DFT results

1. NbBiBa₂O₆ in Fm-3m, cubic: DFT-r2SCAN hole conductivity effective mass (directional harmonic mean) 0.350 m_e
2. HfWO5 in I4mm: DFT-PBEsol (remark: doubtful) hole conductivity effective mass (directional harmonic mean) 1.563 m_e